rev-vdW-DF2 gives CCHC(C)O adsorbed on the Ru(10-11) surface a shortest adsorbate-to-substrate C–Ru bond distance of 2.08 Å, a d_max(C-C) within the adsorbate of 1.52 Å, a length of the C–H bond in the adsorbed state of 1.10 Å and a length of the C–O bond in the adsorbed state of 1.22 Å.